Calculated properties

With LAK on r2SCAN+rVV10 geometries, we obtain for 2H-WSe2 (P63/mmc) with As on 6.25% of the Se sites (2.0×10²¹ cm⁻³) (bulk layered crystal, periodic array of neutral dopants, at the undoped r2SCAN+rVV10 lattice, no spin-orbit coupling) (remark: not checked against measurements) a share of the conduction band edge on As of 0.7 % and a spin splitting of the conduction band edge (minority minus majority) of 0.016 eV.